Computed values

1. cubic Mn6La4O19 (space group I23, no. 197): HSE06 largest absolute integrated magnetization in any Mn atomic sphere 2.80 μ_B, largest absolute integrated magnetization in any O atomic sphere 0.42 μ_B
2. rhombohedral Zn3CaFr2F12 (space group R-3m, no. 166): HSE06 largest absolute integrated magnetization in any Zn atomic sphere 0.24 μ_B, largest absolute integrated magnetization in any F atomic sphere 0.15 μ_B